Computed values

DD-RSH-CAM gives Ir replacing In in wurtzite indium(III) nitride (P63mc) a shortest Ir–N bond length, q = +2 of 1.93 Å and a Δr(Ir) from the lattice site, q = +2 of 0.04 Å.